Calculated properties

- ErAlGe (space group No. 63): r2SCAN Ge quadrupolar coupling magnitude 28.6 MHz, highest-frequency Ge NQR line 4.71 MHz
- C6H8KNO4 (space group No. 15): r²SCAN+rVV10 N quadrupolar coupling magnitude 1.26 MHz, highest-frequency N NQR line 1.06 MHz
- C5H5BrClN (space group No. 29): r²SCAN+rVV10 Br quadrupolar coupling magnitude 604 MHz, highest-frequency Br NQR line 303 MHz, electric field gradient (EFG) Vzz at chlorine nuclei 3.15 ×10²¹ V/m², quadrupole asymmetry parameter for chlorine 0.87, Cl quadrupolar coupling magnitude 6.22 MHz, highest-frequency Cl NQR line 3.48 MHz
- Rb2KZnBr5 (space group I4/mcm): r²SCAN+rVV10 K quadrupolar coupling magnitude 0.807 MHz, highest-frequency K NQR line 0.404 MHz, electric field gradient (EFG) Vzz at zinc nuclei -0.68 ×10²¹ V/m², quadrupole asymmetry parameter for zinc 0.00, Zn quadrupolar coupling magnitude 2.00 MHz, highest-frequency Zn NQR line 0.599 MHz
- LaMg2Ga6 (space group No. 191): r2SCAN Mg quadrupolar coupling magnitude 1.56 MHz, highest-frequency Mg NQR line 0.467 MHz, electric field gradient (EFG) Vzz at gallium nuclei -6.59 ×10²¹ V/m², quadrupole asymmetry parameter for gallium 0.75, Ga quadrupolar coupling magnitude 27.2 MHz, highest-frequency Ga NQR line 14.8 MHz
- Ca2GaBr (space group P21/m): r²SCAN+rVV10 Br quadrupolar coupling magnitude 4.69 MHz, highest-frequency Br NQR line 2.65 MHz
- YSc(BO3)2 (space group No. 148): r2SCAN O quadrupolar coupling magnitude 3.44 MHz, highest-frequency O NQR line 0.921 MHz
- CaPdZn (space group P-62m): r2SCAN Zn quadrupolar coupling magnitude 5.47 MHz, highest-frequency Zn NQR line 1.47 MHz
- CuIn2GeO6 (space group No. 1): r²SCAN+U Ge quadrupolar coupling magnitude 25.5 MHz, highest-frequency Ge NQR line 4.23 MHz
- La2Mg2Co (space group P4/mmm): r2SCAN Co quadrupolar coupling magnitude 122 MHz, highest-frequency Co NQR line 26.2 MHz
- PrRuGe (space group P4/nmm): r2SCAN Ge quadrupolar coupling magnitude 3.16 MHz, highest-frequency Ge NQR line 0.526 MHz
- nickel arsenic sulfide (NiAsS) (space group No. 31): r2SCAN As quadrupolar coupling magnitude 146 MHz, highest-frequency As NQR line 73.2 MHz, electric field gradient (EFG) Vzz at sulfur nuclei 8.32 ×10²¹ V/m², quadrupole asymmetry parameter for sulfur 0.67, S quadrupolar coupling magnitude 14.0 MHz, highest-frequency S NQR line 7.49 MHz
- LaMgNi2 (space group No. 62): r2SCAN Mg quadrupolar coupling magnitude 5.34 MHz, highest-frequency Mg NQR line 1.46 MHz
- cobalt sulfate (CoSO4) (space group No. 31): r²SCAN+U S quadrupolar coupling magnitude 4.50 MHz, highest-frequency S NQR line 2.25 MHz
- KCa2TcN4 (space group No. 31): r2SCAN Ca quadrupolar coupling magnitude 3.61 MHz, highest-frequency Ca NQR line 0.767 MHz, electric field gradient (EFG) Vzz at technetium nuclei 4.49 ×10²¹ V/m², quadrupole asymmetry parameter for technetium 0.64, Tc quadrupolar coupling magnitude 14.0 MHz, highest-frequency Tc NQR line 2.25 MHz
- tricesium monoxide (Cs3O) (space group No. 193): r²SCAN+rVV10 O quadrupolar coupling magnitude 0.952 MHz, highest-frequency O NQR line 0.286 MHz